According to ωB97M-V//ωB97X-D3(BJ), the gas-phase ion-pair formation e⁻ + CH2SiMe3 → CH3Si(CH)(CH3)2⁺ (rearranged) + H⁻ + e⁻ (parent molecule: trimethylsilylmethyl radical) (remark: not checked against measurements) has a minimum energy thermochemically required for the reaction at 0 K of 9.30 eV.
At the ωB97M-V//ωB97X-D3(BJ) level, SnF₄⁻ formation by DEA to SnF₄(py) with loss of pyridine in the gas phase (py: pyridine) (remark: not checked against measurements) shows a minimum energy thermochemically required for the reaction at 0 K of -1.18 eV.
According to ωB97M-V//ωB97X-D3(BJ), the gas-phase ion-pair formation e⁻ + Sn(OH)(dmamp) → Sn(OH)⁻ + dmamp⁺ (rearranged) + e⁻ (dmamp: 1-dimethylamino-2-methyl-2-propoxo) (remark: not checked against measurements) has a minimum energy thermochemically required for the reaction at 0 K of 8.07 eV.
At the B2GP-PLYP-D3(BJ)//ωB97X-D3(BJ) level, the gas-phase dissociative ionization e⁻ + CoMe(CO)2 → Co(CO)2 + CH3⁺ + 2 e⁻ (remark: not checked against measurements; the double hybrid and the other functionals disagree; spin-contaminated) shows a minimum energy thermochemically required for the reaction at 0 K of 10.70 eV.
At the B2GP-PLYP-D3(BJ)//ωB97X-D3(BJ) level, the gas-phase ion-pair formation e⁻ + SnBr3I → SnBr2I⁺ + Br⁻ + e⁻ (remark: not checked against measurements) shows a minimum energy thermochemically required for the reaction at 0 K of 7.67 eV.
At the B2GP-PLYP-D3(BJ)//ωB97X-D3(BJ) level, dissociative electron capture by gaseous ClF₂ to give ClF + F⁻ (remark: not checked against measurements) shows a minimum energy thermochemically required for the reaction at 0 K of -2.66 eV.
At the r²SCAN-D4//ωB97X-D3(BJ) level, the process e⁻ + SiO(OH)₂ → SiO(OH)⁻ + OH (DEA, gas phase) (remark: not checked against measurements) shows a minimum energy thermochemically required for the reaction at 0 K of 2.86 eV.
At the r²SCAN-D4//ωB97X-D3(BJ) level, the ionizing collision of an electron with a free SiH₃(NC₄H₈) molecule producing SiH₂(NC₄H₈) + H⁺ + 2e (ligand: pyrrolidino) (remark: not checked against measurements) shows a minimum energy thermochemically required for the reaction at 0 K of 17.16 eV.
At the CCSD(T)//ωB97X-D3(BJ) level, the gas-phase dissociative ionization e⁻ + ClO → O + Cl⁺ + 2 e⁻ (remark: not checked against measurements) shows a minimum energy thermochemically required for the reaction at 0 K of 15.51 eV.
According to r²SCAN-D4//ωB97X-D3(BJ), formation of the C₂HF⁺ fragment ion via e⁻ + CH₂=CF → C₂HF⁺ + H + 2e⁻ in the gas phase (parent molecule: 1-fluorovinyl radical) (remark: not checked against measurements) has a minimum energy thermochemically required for the reaction at 0 K of 13.31 eV.
According to B2GP-PLYP-D3(BJ)//ωB97X-D3(BJ), the ionizing collision of an electron with a free TiOCl₂ molecule producing TiCl₂ + O⁺ + 2e (remark: not checked against measurements) has a minimum energy thermochemically required for the reaction at 0 K of 20.48 eV.
According to CCSD(T)//ωB97X-D3(BJ), the gas-phase dissociative ionization e⁻ + SiFClI → SiFCl + I⁺ + 2 e⁻ (remark: not checked against measurements) has a minimum energy thermochemically required for the reaction at 0 K of 11.45 eV.
According to ωB97M-V//ωB97X-D3(BJ), the gas-phase dissociative electron attachment e⁻ + Sb(OMe) → Sb⁻ + OCH3 (remark: not checked against measurements) has a minimum energy thermochemically required for the reaction at 0 K of 1.39 eV.
At the B2GP-PLYP-D3(BJ)//ωB97X-D3(BJ) level, the gas-phase ion-pair formation e⁻ + GaMe2(O2CH) → GaMe2⁺ + O2CH⁻ + e⁻ (remark: not checked against measurements) shows a minimum energy thermochemically required for the reaction at 0 K of 7.52 eV.
According to PBE0-D3(BJ)//ωB97X-D3(BJ), ion-pair production in the gas phase (e + MoF₂Cl₄ → MoFCl₄⁺ + F⁻ + e) (remark: not checked against measurements) has a minimum energy thermochemically required for the reaction at 0 K of 8.88 eV.
At the ωB97M-V//ωB97X-D3(BJ) level, dissociative attachment (e + LiBr → Li⁻ + Br, gas phase) (remark: not checked against measurements) shows a minimum energy thermochemically required for the reaction at 0 K of 3.71 eV.
According to B2GP-PLYP-D3(BJ)//ωB97X-D3(BJ), the process e⁻ + GeCl₂(NH₂)₂ → GeCl₂(NH₂)⁻ + NH₂ (DEA, gas phase) (remark: not checked against measurements) has a minimum energy thermochemically required for the reaction at 0 K of 0.55 eV.
At the PBE0-D3(BJ)//ωB97X-D3(BJ) level, the Cl-loss channel forming Zn(NSi₂H₆)⁻ in DEA to gaseous ZnCl(NSi₂H₆) (remark: not checked against measurements) shows a minimum energy thermochemically required for the reaction at 0 K of 2.41 eV.
At the PBE0-D3(BJ)//ωB97X-D3(BJ) level, the gas-phase dissociative ionization e⁻ + GeMeF → GeMe⁺ + F + 2 e⁻ (remark: not checked against measurements) shows a minimum energy thermochemically required for the reaction at 0 K of 12.33 eV.
At the B2GP-PLYP-D3(BJ)//ωB97X-D3(BJ) level, the gas-phase dissociative ionization e⁻ + Ni(CO)3(NMe3) → Ni(CO)3⁺ + NMe3 + 2 e⁻ (remark: not checked against measurements; the double hybrid and the other functionals disagree) shows a minimum energy thermochemically required for the reaction at 0 K of 10.82 eV.
At the ωB97M-V//ωB97X-D3(BJ) level, dissociative electron ionisation of isolated ScH₂(OH) (products: ScH₂, OH⁺, 2 e⁻) (remark: not checked against measurements) shows a minimum energy thermochemically required for the reaction at 0 K of 18.53 eV.
According to B2GP-PLYP-D3(BJ)//ωB97X-D3(BJ), the gas-phase dissociative ionization e⁻ + SiClBrI → SiBrI⁺ + Cl + 2 e⁻ (remark: not checked against measurements) has a minimum energy thermochemically required for the reaction at 0 K of 11.75 eV.
According to ωB97M-V//ωB97X-D3(BJ), the gas-phase dissociative electron attachment e⁻ + MoO2(acac) → MoO(acac) + O⁻ (acac: acetylacetonato) (remark: not checked against measurements; a ground state's spin is unsure) has a minimum energy thermochemically required for the reaction at 0 K of 4.90 eV.
According to ωB97M-V//ωB97X-D3(BJ), the gas-phase dissociative ionization e⁻ + SiCl3(OSiMe3) → SiCl3⁺ + OSiMe3 + 2 e⁻ (remark: not checked against measurements) has a minimum energy thermochemically required for the reaction at 0 K of 13.67 eV.